DFT results

Formula; Space group; Method; Theoretical E_gap [eV]
Mo3B2Se9; P-62m; HSE06; 1.16